Calculations on the point defect Re(Mn) in tetragonal LaYMn4Si4 (P4/mmm) (on 1 of 12 sublattice sites) with HSE06 (remark: doubtful) yield a substitutional energy of 0.06 eV.
With PET-OMat-S (machine-learned potential), we obtain for the point defect Hf(Sc) (15-fold site) in hexagonal Sc2Ni12P7 (P-6) (on 1 of 4 sublattice sites) a substitutional energy of 0.51 eV.
Calculations on the point defect As(S) (next to 3 Mo) in trigonal TaMoSSe3 (P3m1) (on 1 of 6 sublattice sites) with MS-PBEl (remark: doubtful: it includes the strain energy of another functional's geometry) yield a substitutional energy of 1.56 eV.
Calculations on Mn substituting for Fe in YFeIrSi2 (I-4m2) (1 in 5) with PBEsol yield a substitutional energy of 0.27 eV.
Calculations on the point defect In(Al) in L10 TiAl (on 1 of 16 sublattice sites) with r2SCAN yield a substitutional energy of 0.50 eV.
Calculations on the point defect Bi(Te) (site 2 of 4) in trigonal ordered Hf0.5Ti0.5SeTe (P3m1) (on 1 of 12 sublattice sites) with PET-MAD-S 1.6 (machine-learned potential) (remark: doubtful: it includes the strain energy of another functional's geometry) yield a substitutional energy of 1.34 eV.
Calculations on the point defect Hf(Ti) in monoclinic TiBi4 (C2/c) (on 1 of 6 sublattice sites) with r2SCAN (remark: doubtful: it includes the strain energy of another functional's geometry) yield a substitutional energy of 0.18 eV.
With OFR2, we obtain for the point defect Ni(Au) (site 2 of 3) in tetragonal Sr2Au4CuSi3 (P-4m2) (on 1 of 12 sublattice sites) (remark: doubtful: it includes the strain energy of another functional's geometry) a substitutional energy of 0.02 eV.